Simulation summary

PdCuAg₃Au₃ (space group C2)
functional: r2SCAN
density of states within about 0.4 eV of the Fermi level: 0.308 states/eV per atom
energy of mixing from PdCuAu6 and PdCuAg6 in the I4/mmm structure: -44.99 meV/atom

In3Ga3Se8 (space group R-3m), Cl substituting for Se (next to 2 Ga and 2 In), 1 in 16
functional: BEEF-vdW
remark: doubtful: it includes the strain energy of another functional's geometry
substitution energy: -0.50 eV

V₃Mo (space group Fm-3m), (110)-oriented surface, film thickness 6.4 Å
functional: WC
remark: doubtful: it includes the strain energy of another functional's geometry
surface energy: 2.98 J/m²

ZnSiO₃ (space group Pnc2)
functional: HSE06
formation energy: -2.09 eV per atom
experimental value: ZnSiO3 (phase not stated): formation enthalpy -1232 kJ/mol (298 K)